Crystal  Symmetry  Case  Method  Calculated smallest direct gap [eV]
trigonal Mg3STe2  P-3m1, trigonal  -  HSE06  1.999
anhydrite-type NaO4Cl  -  (001) surface, thickness t = 14.2 Å  HSE06@PBE  8.001